Simulation summary

crystal	symmetry	case	theory	remark	result
[Zn(NH3)6]²⁺ in aqueous solution	-	octahedrally coordinated, singlet spin state	B3LYP-D4/C-PCM with 12 explicit outer waters	-	Zn–NH₃ distance (mean) 2.218 Å; number of hydrogen bonds donated to outer-sphere water molecules 5; number of H-bonds accepted by the solute from the outer waters 0.00
the gas-phase dissociative electron attachment e⁻ + AlCl3(CO) → AlCl2(CO)⁻ (as loosely held pieces) + Cl	-	-	CCSD(T)//ωB97X-D3(BJ)	not checked against measurements	Eth (thermochemical, 0 K) 2.99 eV
silicon-rich hydrogenated amorphous silicon nitride (SiN:H) with 13% H (modelled as Si52N56H16)	-	reaction Si-Si + H2O → Si-OH + H-Si of one molecule with one Si-Si bond, lowest found in a search over such bonds	rev-vdW-DF2 on r2SCAN+rVV10 geometries	the same calculation in r2SCAN+rVV10 missed its lab check on reaction energies; the glass is a bond-switching model	ΔE_rxn (vs. free molecule + empty glass, negative = favourable) -2.77 eV
am-InGaZnO4	-	12 O atoms (those within 4 Å of the defect) at interstitial H (charge -1; as H on metal; nearest metals Ga at 1.7 Å, Zn at 1.7 Å, Zn at 2.8 Å, Ga at 3.1 Å and Zn at 3.2 Å)	r2SCAN	not checked against measurements; a learned potential made the glass; usually not the lowest form at this charge; without the cell's charged background, about 0.2 eV higher per unit of positive charge	mean O 1s ΔBE (initial state, same atoms, defective minus defect-free) -0.12 eV
clean Mo(110)	-	reaction Mo(MeCp)(CO)2(NO) → O* + C8H7MoNO2* (Mo(MeCp)(CO)2(NO) = dicarbonyl(methylcyclopentadienyl)(nitrosyl)molybdenum) at a full inhibitor layer of bis(dimethylamino)dimethylsilane (bound by SiMe2(NMe2)2 → SiC6H17N2* + ½ H2; 2.0 per nm²), 1.54 nm² surface unit cell	rev-vdW-DF2//r2SCAN+rVV10	not checked against measurements; from a constrained structure, not a true saddle; the inhibitors move aside, over an unknown barrier; the top may be a constrained point on the way into the layer	transition-state energy relative to the separated reactants -0.25 eV; ΔETS, inhibited minus uninhibited surface, each at its best site 5.90 eV
OH-terminated α-quartz SiO2(0001) (geminal silanols, 9.7 OH/nm²)	-	etch step (*O)2SiF2 + H2(g) → (*O)SiHF2 + *OH (H2 breaking the Si-O back bond), 1.44 nm² supercell	r2SCAN+rVV10	-	Si-H distance at the transition state (a bond that the reaction forms) 1.66 Å; O-H distance at the transition state (a bond that the reaction forms) 1.26 Å; scissile H–H bond length in the transition-state geometry 1.00 Å; scissile Si–O bond length in the transition structure 1.82 Å; lower-bound value of the transition structure's imaginary frequency 1205 cm-1
the reaction SiF4* → SiF3* + F* on Ni/Si-terminated NiSi(010) (axes b < a < c)	-	-	harmonic transition-state theory on optB88-vdW//rev-vdW-DF2	the same calculation in rev-vdW-DF2 missed its lab check on barriers	log10 k_fwd (s⁻¹) at 200 °C 4.5; log10 k_fwd (s⁻¹) at 300 °C 5.8; log10 k_fwd (s⁻¹) at 400 °C 6.7; log10 of the reverse rate coefficient in s⁻¹ per surface site at 300 °C, for unit coverages of the reacting species -0.3; log10 of the probability of reaction per surface impingement from the gas at 300 °C -7.0
orthorhombic titanium disilicide (TiSi2)	Fddd, no. 70	tungsten hopping between interstitial positions, lattice parameters a < b < c	r2SCAN	not checked against measurements	activation energy for migration in three dimensions 1.37 eV; formation energy of the highest transition state for W migration, referenced to bulk W 4.46 eV; E_int − E_min, with E_int for the true interstitial and E_min for the lowest-energy form, on a host site 0.33 eV; Em for the direct interstitial mechanism, solute never residing on a host site 1.04 eV